Calculated properties

compound; system; method; remark; result
aqueous cleavage of the Si-Sb bond of SiH2(OH)-SbH2 (a cluster model of antimony-doped silicon) by water; microsolvated by 3 additional waters, in pure water, direct adduct-free channel; ωB97M-V/SMD//B3LYP-D4; "this method missed its lab check; the change with temperature is unreliable"; "Gibbs energy barrier at 80 °C (largest rise from the reactants or any minimum reached first) 70.0 kJ/mol; log10 of the Eyring rate per bond in s⁻¹ (80 °C, in pure water) 2.5; Gibbs energy barrier at 160 °C (largest rise from the reactants or any minimum reached first) 81.6 kJ/mol; log10 of the Eyring rate per bond in s⁻¹ (160 °C, in pure water) 3.1"
aqueous cleavage of the Si-Cl bond of Si(SiH3)3-Cl (a cluster model of silicon after a halogen's etch) by HO2⁻ (keeping its O-O bond); 3 additional explicit water molecules, 1 M etchant, associative mechanism; ωB97M-V/SMD//B3LYP-D4; "this method missed its lab check; the change with temperature is unreliable; rough, as its top isn't a saddle"; "Gibbs energy barrier at 80 °C (largest rise from the reactants or any minimum reached first) 48.7 kJ/mol; log10 of the Eyring rate per bond in s⁻¹ (80 °C, 1 mol/L of etchant) 5.7"
the aqueous cleavage of the Ti-O bond of Ti(OH)3-OTi(OH)3 (a cluster model of TiO2) by HBr; 3 further explicit waters, etchant at 1 mol/L, its parts already together, a path on which the metal first binds the new group; ωB97M-V/SMD//B3LYP-D4; "this method missed its lab check; the change with temperature is unreliable; the metal has fewer neighbors than in many solids, so may react far more easily than its film; the metal may hold too few waters; ωB97M-V's barriers on metals are below measured ones; forms with a further bridge, which can be much lower, were left out"; "Gibbs energy barrier at 80 °C (largest rise from the reactants or any minimum reached first) 54.6 kJ/mol; log10 of the Eyring rate per bond in s⁻¹ (80 °C, 1 mol/L of preassociated etchant) 4.8"
the aqueous cleavage of the Si-O bond of Si(OH)3-OB(OH)2 (a cluster model of borosilicate glass) by H3PO4; 3 further explicit waters, etchant at 1 mol/L, associative path; ωB97M-V/SMD//B3LYP-D4; "this method missed its lab check; the change with temperature is unreliable"; "Gibbs energy barrier at 80 °C (largest rise from the reactants or any minimum reached first) 74.8 kJ/mol; log10 of the Eyring rate per bond in s⁻¹ (80 °C, 1 mol/L of etchant) 1.8; Gibbs energy barrier at 160 °C (largest rise from the reactants or any minimum reached first) 93.1 kJ/mol; log10 of the Eyring rate per bond in s⁻¹ (160 °C, 1 mol/L of etchant) 1.7"
aqueous cleavage of the Si-F bond of Si(OSiH3)2(OH)-F (a cluster model of fluorinated SiO2) by OH⁻; 3 additional explicit water molecules, 1 M etchant, associative mechanism; ωB97M-V/SMD//B3LYP-D4; "this method missed its lab check; the change with temperature is unreliable"; "Gibbs energy barrier at 80 °C (largest rise from the reactants or any minimum reached first) 63.4 kJ/mol; log10 of the Eyring rate per bond in s⁻¹ (80 °C, 1 mol/L of etchant) 3.5"
oxidation by aqueous HO₂⁻ of the Ge–Ge bond in germanium modeled as a GeH(GeH₃)F–GeH₃ cluster; microsolvated by 3 additional H2O, c(etchant) = 1 mol/L, oxidation in multiple steps; ωB97M-V/SMD//B3LYP-D4; "this method missed its lab check; the change with temperature is unreliable; ωB97M-V's barriers for Ge and SiGe are far above those from measured etch rates"; "Gibbs energy barrier at 80 °C (largest rise from the reactants or any minimum reached first) 89.7 kJ/mol; log10 of the Eyring rate per bond in s⁻¹ (80 °C, 1 mol/L of etchant) -0.4"
aqueous-phase scission of the Si-C linkage by F⁻ in the Si(OSiH₃)(OH)₂-CH₃ cluster representing a low-κ organosilicate dielectric; 3 additional explicit water molecules, 1 M etchant, associative mechanism; ωB97M-V/SMD//B3LYP-D4; "this method missed its lab check; the change with temperature is unreliable"; "Gibbs energy barrier at 80 °C (largest rise from the reactants or any minimum reached first) 175.4 kJ/mol; log10 of the Eyring rate per bond in s⁻¹ (80 °C, 1 mol/L of etchant) -13.1"
aqueous SiHF₂-H + F⁻ reaction (Si–H scission); 3 additional explicit water molecules, 1 M etchant, associative mechanism; ωB97M-V/SMD//B3LYP-D4; "this method missed its lab check; the change with temperature is unreliable"; "Gibbs energy barrier at 80 °C (largest rise from the reactants or any minimum reached first) 97.6 kJ/mol; log10 of the Eyring rate per bond in s⁻¹ (80 °C, 1 mol/L of etchant) -1.6"
Si–N scission reaction between F⁻ and a water-solvated silicon nitride cluster (Si(NH₂)₃-NHSi(NH₂)₃); 3 additional explicit water molecules, 1 M etchant, associative mechanism; ωB97M-V/SMD//B3LYP-D4; "this method missed its lab check; the change with temperature is unreliable; ωB97M-V's Si-N barriers are far below those from measured etch rates"; "Gibbs energy barrier at 80 °C (largest rise from the reactants or any minimum reached first) 91.1 kJ/mol; log10 of the Eyring rate per bond in s⁻¹ (80 °C, 1 mol/L of etchant) -0.6"
the aqueous cleavage of the Al-N bond of Al(OH)2(H2O)-NHAl(OH)2(H2O) (a cluster model of AlN) by HF with H3O⁺; 3 further explicit waters, etchant at 1 mol/L, its parts already together, a path on which the metal first binds the new group; ωB97M-V/SMD//B3LYP-D4; "this method missed its lab check; the change with temperature is unreliable; the metal has fewer neighbors than in many solids, so may react far more easily than its film; the metal may hold too few waters; ωB97M-V's barriers on metals are below measured ones; forms with a further bridge, which can be much lower, were left out"; "Gibbs energy barrier at 80 °C (largest rise from the reactants or any minimum reached first) 77.6 kJ/mol; log10 of the Eyring rate per bond in s⁻¹ (80 °C, 1 mol/L of preassociated etchant) 1.4"
aqueous cleavage of the Si-O bond of SiF-O at a corner of the cage Si4O6, whose other corners bear H (a cluster model of SiO2) by HF; 3 additional explicit water molecules, 1 M etchant, associative mechanism; ωB97M-V/SMD//B3LYP-D4; "this method missed its lab check; the change with temperature is unreliable"; "Gibbs energy barrier at 80 °C (largest rise from the reactants or any minimum reached first) 47.0 kJ/mol; log10 of the Eyring rate per bond in s⁻¹ (80 °C, 1 mol/L of etchant) 5.9"
F⁻-induced Si–H bond scission in the SiGe model cluster Si(GeH₃)₂(OH)–H in water; 3 additional explicit water molecules, 1 M etchant, associative mechanism; ωB97M-V/SMD//B3LYP-D4; "this method missed its lab check; the change with temperature is unreliable; rough, as its top isn't a saddle"; "Gibbs energy barrier at 80 °C (largest rise from the reactants or any minimum reached first) 99.6 kJ/mol; log10 of the Eyring rate per bond in s⁻¹ (80 °C, 1 mol/L of etchant) -1.9"